Computed values

compound	symmetry	system	method	remark	result
SiMe4 adsorbed on bare C54-TiSi2(001)	-	coverage 0.64 per nm², intact	r2SCAN+rVV10	the thin slab distorts; the surface is metastable, as it has a lower form	minimum H-Ti distance between adsorbate H and surface Ti 2.40 angstrom; largest change in silicon-carbon bond length on adsorption 0.016 angstrom; largest change in carbon-hydrogen bond length on adsorption 0.010 angstrom
clean Si0.75Ge0.25(001)-2×1, strained to the lattice of Si (−1.0%)	-	reaction Al (adatom) + Si (top layer) → Al (top layer) + Si (adatom) (an adatom's exchange into the top layer), 2.36 nm² cell	transition-state theory on RPBE//r2SCAN+rVV10	not checked against measurements; one random arrangement of the alloy	decadic logarithm of the kinetic constant for passing over the barrier, k in s⁻¹, at 400 °C 3.2; decadic logarithm of the kinetic constant for passing over the barrier, k in s⁻¹, at 600 °C 5.4; decadic logarithm of the kinetic constant for passing over the barrier, k in s⁻¹, at 800 °C 6.8; decadic logarithm of the kinetic constant for passing over the barrier, k in s⁻¹, at 1000 °C 7.8
surface reaction Mo(CH₂CHCH₂)(ads) + O(ads) → Mo(ads) + CH₂CH(CH₂)O(ads) on Mo(110)	-	-	harmonic transition-state theory on rev-vdW-DF2	this method missed its lab check on barriers; only an estimate, as no saddle converged	log10 of the forward rate constant in site⁻¹ s⁻¹ at 200 °C and unit coverages -8.5; log10 of the forward rate constant in site⁻¹ s⁻¹ at 300 °C and unit coverages -4.7; log10 of the forward rate constant in site⁻¹ s⁻¹ at 400 °C and unit coverages -2.0; log₁₀(k_−1/s⁻¹), reverse step, per site with θ = 1 for each reacting adsorbate, T = 300 °C 11.6
a 3-atom Ni cluster on bare monoclinic HfO2(-111)	-	unreacted with the surface	rev-vdW-DF2	the same calculation in r2SCAN+rVV10 missed its lab check; the heaped form may be barely stable, or a saddle	energy of the heaped or upright form less the flat-lying form 0.12 eV
molybdenite (molybdenum disulphide)	P6₃/mmc	Si_Mo defect	r2SCAN+rVV10 with HSE06 band edges	-	trap level E_t − E_v (0/-) 0.46 eV; trap depth E_c − E_t (0/-) 1.01 eV; trap level E_t − E_v (-/2-) 0.82 eV; trap depth E_c − E_t (-/2-) 0.66 eV
first transition state in the aqueous cleavage of the Si-H bond of Si(OH)3-H by water	-	3 further explicit waters, in pure water, associative path; at this point: Si-O forms and 2 H transfers	B3LYP-D4/C-PCM	-	Si-H bond distance (bond to the leaving group) 1.488 angstrom; absolute value of the imaginary frequency 674 cm-1; length of the partially formed Si-O bond 1.827 angstrom; ∠(forming bond, bond to LG) 89 °
amorphous form of Ga₂O₃	-	O atom (bonded to 4 Ga; 2.92 Å from the defect) at interstitial H (charge -1; as H on metal; nearest metals Ga at 1.5 Å, Ga at 2.9 Å, Ga at 2.9 Å, Ga at 3.0 Å and Ga at 3.0 Å)	HSE06 on r2SCAN geometries	such values missed their lab check; a learned potential made the glass; usually not the lowest form at this charge; includes a lasting rearrangement of the glass	C_Q (e²qQ/h) of ¹⁷O 3.17 MHz
iodine adatom on free-standing monolayer hexagonal BN	-	-	HSE	lacks dispersion, which matters here; such sites, shapes and spins missed their lab check	d_min(I–B) in charge state -1 3.50 angstrom; net Bader charge of I in the -1 charge state -0.91 e
silver-doped ZrO₂, monoclinic P21/c polymorph, 6.25% cation-site substitution, 4.69% of O sites vacant as compensation	-	no applied stress, one SQS realization with cell contents Zr₃₀Ag₂O₆₁	r2SCAN+rVV10	-	unit-cell angle β 99.2 °; cell volume normalized per cation site 35.21 Å3
gaseous Ti(SiH3)Cl3⁻	-	doublet, anion of: trichloro(silyl)titanium	ωB97X-D3(BJ)	-	widest angle at titanium between Ti–Cl and Ti–Si bonds 105 °
hydrolysis of the Si–O bond of Si(CH₃)(OH)₂-OSiH₃ (a low-k organosilicate cluster model) in aqueous solution	-	associative route in pure H₂O, 3 explicit waters in addition to the reactants	DLPNO-CCSD(T)/CBS//B3LYP-D4 plus ωB97M-V/SMD solvation	this method missed its lab check	ΔG(separated reactants → reactant complex) at 25 °C 14.7 kJ mol⁻¹; G(adduct intermediate) − G(separated reactants) at 25 °C 117.7 kJ mol⁻¹; product-complex free energy at 25 °C, referenced to the free reactants 29.7 kJ mol⁻¹
bare α-Al2O3(0001)	-	C atom (in C2H5Zn; bonded to 2 H, C and Zn) of reacted ZnEt2 (split into C2H5Zn (on O) and C2H5 (on Al)), coverage 0.73 per nm²	PBEsol ΔSCF on r2SCAN+rVV10 geometries	its lab check passed, but had no case like this; other products may be lower	C 1s binding energy (referenced to the vacuum level of the adsorbate-free surface, calibrated to one measured line) 288.97 eV
α-In₂Se₃-type Ga₂Se₃ monolayer	-	at -4% biaxial strain, uniform polarization reversal at fixed lattice, at the transition state	r2SCAN+rVV10	not checked against measurements	shortest Ga–Se interatomic distance for Ga with 6 neighbours 2.41 angstrom; longest Ga-Se distance for 6-coordinate Ga 3.22 angstrom
4H-silicon carbide	P6₃mc	Bᵢ defect, spin-polarized, total moment 1 μB at charge state +2 and 0 μB at charge state +1	HSE	other motions may carry the capture; such barriers missed their lab check, and real ones can be far lower	Marcus electron-capture barrier, q = +2 0.61 eV
R-type MoSe₂ homobilayer with AbA BcB stacking	-	ε_xx = ε_yy = -4%, atomic planes listed from the bottom, A/B/C for anions and a/b/c for cations	rev-vdW-DF2	not checked against measurements; sensitive to the choice of valence shells	interlayer separation measured between the facing planes of atoms 3.233 angstrom
molybdenum phosphide	P6̄m2	free-standing 1.78 nm thick (11-20) film, 11 monolayers, 300 K, transport along [11̄00]	PBEsol on rescaled r2SCAN geometries	not checked against measurements; functionals differ widely on its moments	ballistic electrical conductance per unit transverse length 8.51 G₀/nm; ballistic conductance per unit area 0.373 ×10¹⁵ S/m²; per-area ballistic conductance ratio (G/A)/(G/A)_bulk 0.602; electrical conductivity normalized to the bulk value for the same constant relaxation time 0.269
nickel monosilicide	Pnma	free-standing 3.06 nm thick (001) film, 44 atomic layers thick, terminated on each side by Si 0.59 Å above the next Ni plane before relaxation, current in the [010] direction at 300 K	RPBE on rescaled r2SCAN geometries	not checked against measurements; a slightly lower magnetic state may exist	ballistic electrical conductance per unit transverse length 20.5 G₀/nm; ballistic conductance per unit area 0.511 ×10¹⁵ S/m²; per-area ballistic conductance ratio (G/A)/(G/A)_bulk 0.907; electrical conductivity normalized to the bulk value for the same constant relaxation time 0.770
D022 TaNi₃	-	single-crystalline, (101) top surface, I ∥ [010], specularity parameter p = 0 at all surfaces	r2SCAN + a Boltzmann size-effect model	not checked against measurements; its bulk resistivity comes from a calculation that missed its lab check	295 K resistivity of a 5 nm-thick film 16.3 micro-ohm cm; 295 K resistivity of a 10 nm-thick film 12.8 micro-ohm cm; 295 K resistivity of a 20 nm-thick film 10.9 micro-ohm cm
a-SiO₂ (4.1 OH/nm²)	-	reaction [C6H4N3]* + Hf(NMe2)4 → NMe2* + [C6H4N3]Hf(NMe2)3 (Hf(NMe2)4 = tetrakis(dimethylamido)hafnium) at a full inhibitor layer of benzotriazole (bound by benzotriazole + OH* → C6H4N3* + H2O; 2.1 per nm²), less one molecule per cell,, surface cell area 1.45 nm², p = 10 Pa	transition-state theory on HSE06-D3(BJ)//r2SCAN+rVV10	not checked against measurements; one patch of a glass that a learned potential made; the reference layer relaxed to a lower form; the slab has a lower form; with estimated vibrations	Arrhenius-form activation energy for release of the gaseous product from the surface at 250 °C 1.48 eV; log10 of the desorption rate constant of the gaseous product in s⁻¹ at 250 °C 5.4
intermediate in the gas-phase ligand-exchange reaction MoO₂F₂ + AlH₃ → MoH(O)₂F + AlH₂F	-	singlet, whose only reacting bonds are the old Mo-F and the new Mo-H, off the path	ωB97M-V//ωB97X-D3(BJ)	not checked against measurements	H_rel (298 K, separated reactants as zero) -111.5 kJ mol⁻¹
gaseous HfCl3I	-	name: trichloroiodohafnium	PBE0-D3(BJ)//ωB97X-D3(BJ)	not checked against measurements	ionisation energy (vertical) 10.12 eV; ionization energy (adiabatic) 9.83 eV; EA_adiab 1.26 eV
interfacial Si at coincident Mo(110)/Ti(0001)	-	solute coverage 1 atom per 1.05 nm², 15:14 coincidence cell, 0.4° rotation, Ti strained 1.4% and -0.6%	r²SCAN	not checked against measurements; an idealized interface, with no sites tried inside the Ti; the partner has distorted	E_seg,min (from a bulk Mo substitutional site, negative if bound) -1.37 eV
thermal ALD of NiAl with Ni(1,4-diisopropyl-1,4-diazabutadiene)2, AlI₃ and H₂ dosed in that order onto the (110) face of NiAl terminated by both aluminum and nickel	-	doses: 10 Pa for 2 s then 100 Pa for 10 s then 100 Pa for 10 s, with 5 s purges, iPr-dad: 1,4-diisopropyl-1,4-diazabutadiene	a mean-field microkinetic model on rev-vdW-DF2 (worse than guessing on published processes)	this model missed its lab check; the model has no sink for the precursor's carbon, so any that stays limits growth; no growth of NiAl, with solid AlN favoured; that may be false, as this functional puts deposition too far uphill	net growth per cycle of aluminum at a deposition temperature of 300 °C 0.016 atoms/nm²; net growth per cycle of nickel at a deposition temperature of 300 °C 0.017 atoms/nm²
reaction Ru(EtCp)2* + O* → Ru(cyclo[C(CH2CH3)CCHCHCH])(EtCp)* + OH* on Ru(10-15)	-	-	harmonic transition-state theory on optB88-vdW//rev-vdW-DF2	the same calculation in rev-vdW-DF2 missed its lab check on barriers	log10 of the forward rate constant in site⁻¹ s⁻¹ at 200 °C and unit coverages -1.2; log10 of the forward rate constant in site⁻¹ s⁻¹ at 300 °C and unit coverages 1.1; log10 of the forward rate constant in site⁻¹ s⁻¹ at 400 °C and unit coverages 2.7; log₁₀(k_−1/s⁻¹), reverse step, per site with θ = 1 for each reacting adsorbate, T = 300 °C -15.3
perovskite CaTiO3 with 1 Nb for Ti and 1 N for O in 8 formula units	-	lowest arrangement found, stress-free, space group P1, pseudocubic axes a ≤ b ≤ c	PBEsol on r2SCAN+rVV10 geometries	not checked against measurements	mean Born dynamical charge of niobium in the a direction 6.98 e; ⟨Z*_bb⟩ of Nb 7.05 e; site-averaged BEC of Nb along c 7.68 e; mean Born dynamical charge of oxygen in the a direction -3.14 e; ⟨Z*_bb⟩ of O -3.13 e; site-averaged BEC of O along c -2.97 e
InGaZnO₄ (amorphous, quench rate = 270 K/ps)	-	Zn atom (bonded to 3 O; to 4 O without the defect; 2.49 Å from the defect) at an O vacancy (charge 0; the missing O was bonded to 1 In, 1 Ga and 2 Zn; nearest metals Ga at 1.7 Å, In at 1.8 Å, Zn at 2.5 Å, Zn at 2.6 Å and Ga at 3.4 Å)	HSE06 on r2SCAN geometries	such values missed their lab check; a learned potential made the glass	⁶⁷Zn NQCC (C_Q) 48.4 MHz
amorphous Si3N4 with 4.3 NH2 and 4.3 NH per nm²	-	reaction N-H* + MoCl5 → N-MoCl4* + HCl at a full inhibitor layer of benzoic acid (bound by PhCOOH + NH2* → C7H5O2* + NH3; 4.3 per nm²), 1.16 nm² cell, gas at 10 Pa	transition-state theory on HSE06-D3(BJ)//r2SCAN+rVV10	not checked against measurements; a higher saddle may lie on the way; an unconfirmed saddle; its edge-sharing tetrahedra may be unusually reactive; its electronic state is in doubt; one patch of a glass that a learned potential made; the by-product is still bonded; the slab has a lower form; with estimated vibrations	lg(r_net / s⁻¹) per site, competing pathways excluded, T = 250 °C -17.9; lg(r_net / s⁻¹) per site, competing pathways excluded, T = 400 °C -14.3; lg(r_net / s⁻¹) per site, competing pathways excluded, T = 550 °C -12.1
titanium trialuminide(213) slab	I4/mmm	outer planes as cut: Al/Ti/Al/Al at depths of 0.0/0.4/0.7/1.1 Å, axes: 3.8 × 3.8 × 8.6 Å	r2SCAN+rVV10//rev-vdW-DF2	not checked against measurements	surface energy γ (at mid-range chemical potentials) 2.1 J/m^2
the aqueous cleavage of the Ge-Ge bond of GeH2(GeH3)-GeH3 (a cluster model of germanium) by H3PO4	-	3 further explicit waters, etchant at 1 mol/L, direct path with no adduct	ωB97M-V/SMD//B3LYP-D4	this method missed its lab check	electronic energy ΔE of the prereaction complex referenced to the free reactants -31.1 kJ mol⁻¹; electronic energy of the first transition state relative to the separated reactants (Ge-O forms, Ge-Ge breaks and H transfer) 114.2 kJ/mol; relative electronic energy of the bond-cleaved intermediate with a new group on the central atom (separated reactants as zero) 108.7 kJ mol⁻¹; ΔE(TS2, H transfer) relative to separated reactants 110.9 kJ mol⁻¹; electronic energy of the product complex relative to the isolated reactants -21.6 kJ mol⁻¹
gaseous RhMe	-	name: methylrhodium	PBE0-D3(BJ)//ωB97X-D3(BJ)	not checked against measurements; a ground state's spin is unsure	ionisation energy (vertical) 7.99 eV; ionization energy (adiabatic) 7.90 eV; EA_v 0.76 eV; EA_adiab 0.79 eV
dissociative ionization of gas-phase ZnHBr by electron impact to give ZnBr⁺ + H + 2e⁻	-	-	B2GP-PLYP-D3(BJ)//ωB97X-D3(BJ)	not checked against measurements	thermochemical threshold at 0 K 11.89 eV
the reaction COOH* → CO* + OH* on Si-terminated PtSi(011) (axes b < a < c)	-	-	rev-vdW-DF2	-	transition-state C–O bond length for the bond being broken 1.55 angstrom; imaginary frequency of the transition state (magnitude, rigid slab) 224 cm-1; net Bader charge on the adsorbate in the activated complex -0.81 e; zero-point energy contribution to the forward activation barrier -0.06 eV